First-principles data

crystal & symmetry & system & functional & remark & result \\
\hline
Ga$_{6}$Al$_{2}$As$_{7}$Sb & Pmm2 & neutral missing As atom (site 2 of 4), 32-atom cell & DFT-r2SCAN & - & mean radial displacement of the defect's first coordination shell (positive outward) -0.240 angstrom; maximum change in position of a host atom 0.310 angstrom \\
BaSrCaTaO$_{6}$ & Cm & - & DFT-PBEsol & doubtful: the cell and its end members may not have kept one structure & mixing energy relative to Ba$_{2}$CaTaO$_{6}$ and Sr$_{2}$CaTaO$_{6}$ in the C2/m structure 3.746 meV atom⁻¹ \\